- methylated amorphous SiO<sub>2</sub> as a model for SiOCH, with 2.8 Si–CH<sub>3</sub> nm⁻² and 1.4 OH nm⁻², reaction O-H* + Ru(tmm)(CO)3 → O-Ru(CO)3(tmm·H)* (Ru(tmm)(CO)3 = tricarbonyl(trimethylenemethane)ruthenium) at a full inhibitor layer of butyltrihydroxysilane (bound by Si(nBu)(OH)3 → SiC4H11O3* + H*; 2.8 per nm²), less one molecule per cell,, 1.45 nm² cell, gas at 10 Pa: transition-state theory on optB88-vdW//r²SCAN+rVV10 (remark: not checked against measurements; a higher saddle may lie on the way; a surface atom is drawn up, over an unknown barrier; an unconfirmed saddle; one patch of a glass that a learned potential made; the slab may have a lower form; with estimated vibrations) Arrhenius activation energy of the reaction from the adsorbed state (250 °C) 1.71 eV, log10 of the rate constant of the reaction from the adsorbed state in s⁻¹ (250 °C) -3.4, log10 of the reverse rate constant in s⁻¹ (250 °C) 2.4, log10 of the forward rate per site in s⁻¹, ignoring the reverse reaction (250 °C) -8.2